Task: estimate the DFT-PBEsol result for tetragonal C1 Hf1 N1 Ti1 in P4/mmm (-1.6% strain applied along the [001] axis).
Answer: density of states within about 0.2 eV of the Fermi level 0.293 states/eV per atom, mean Fermi velocity 6.622 10⁵ m/s, energy relative to the unstrained cell 5.462 meV/atom and uniaxial stress, positive in tension -10.48 GPa

Task: estimate the vdW-DF result for tetragonal Au2 Hf1 in I4/mmm.
Answer: density of states within about 0.2 eV of the Fermi level 0.592 states/eV per atom and mean Fermi velocity 3.061 10⁵ m/s

Q: What does LDA (VWN) give for monoclinic Ir1 Ni2 Pt1 Si4 in Pm?
A: The density of states within about 0.2 eV of the Fermi level is 0.279 states/eV per atom.

Task: estimate the DFT (r2SCAN) result for trigonal Pt1 S1 Se3 Sn1 in P3m1.
Answer: density of states within about 0.2 eV of the Fermi level 0.083 states/eV per atom

Task: estimate the DFT (LDA) result for trigonal Al3 As1 In1 N3 in P3m1 (using the InGa$_3$N$_3$As cell parameters) (remark: doubtful: the k-mesh, or the interpolation on it, may be too coarse).
Answer: density of states within about 0.2 eV of the Fermi level 0.128 states/eV per atom

Task: estimate the DFT-PBEsol result for monoclinic Cr3 Mn1 Se4 in P2/m (+3.6% strain applied along the [100] axis).
Answer: density of states within about 0.2 eV of the Fermi level 0.692 states/eV per atom, spin polarisation near the Fermi level -14.27 %, largest spin moment on one atom 3.489 μB, energy relative to the unstrained cell 6.282 meV/atom and uniaxial stress, positive in tension 3.629 GPa

Q: What does DFT-PBE give for hexagonal Ag1 Au1 In1 in P6$_3$/mmc?
A: The density of states within about 0.2 eV of the Fermi level is 0.223 states/eV per atom.

Task: estimate the PBE+D3 result for rhombohedral Au1 Lu1 S1 Se1 in R3m.
Answer: density of states within about 0.2 eV of the Fermi level 0.029 states/eV per atom

Task: estimate the DFT (LDA) result for orthorhombic Nb1 P2 Ta1 in Pmm2.
Answer: density of states within about 0.2 eV of the Fermi level 0.192 states/eV per atom and mean Fermi velocity 3.504 10⁵ m/s

Task: estimate the rev-vdW-DF2 result for hexagonal Ta1 Te4 W1 in P$\bar{6}$m2.
Answer: density of states within about 0.2 eV of the Fermi level 0.545 states/eV per atom

Task: estimate the revPBE result for tetragonal Ge1 Si1 W1 in I4mm ((001) in-plane biaxial strain of +0.5%).
Answer: density of states within about 0.2 eV of the Fermi level 0.173 states/eV per atom, mean Fermi velocity 4.649 10⁵ m/s, energy relative to the unstrained cell 0.952 meV/atom and mean in-plane stress, positive in tension 2.108 GPa

Q: What does DFT-PBE give for L11 NiCu (remark: doubtful)?
A: The density of states within about 0.2 eV of the Fermi level is 0.839 states/eV per atom, the spin polarisation near the Fermi level is -29.65 % and the largest spin moment on one atom is 0.234 μB.

Q: What does DFT-PBEsol give for Ru4IrNi3 in Fmm2 (-1% biaxial strain in the (010) plane)?
A: The density of states within about 0.2 eV of the Fermi level is 1.296 states/eV per atom, the energy relative to the unstrained cell is 4.754 meV/atom and the mean in-plane stress, positive in tension is -5.709 GPa.

Q: What does WC give for orthorhombic Ir1 Ru3 in Pmm2?
A: The density of states within about 0.2 eV of the Fermi level is 0.817 states/eV per atom and the mean Fermi velocity is 5.794 10⁵ m/s.

Q: What does PW91 give for cubic Fe3 Pd1 in Pm$\bar{3}$m (remark: not the ground state)?
A: The density of states within about 0.2 eV of the Fermi level is 1.155 states/eV per atom, the mean Fermi velocity is 3.023 10⁵ m/s, the spin polarisation near the Fermi level is -72.63 % and the largest spin moment on one atom is 2.713 μB.

Task: estimate the optB86b-vdW result for Ga2AsBi in P-4m2.
Answer: density of states within about 0.2 eV of the Fermi level 0.429 states/eV per atom and mean Fermi velocity 9.748 10⁵ m/s